formula, symmetry, functional, energy of formation [eV per atom]
La₂PtAu, "P4/mmm, tetragonal", HSE06 hybrid DFT, -0.98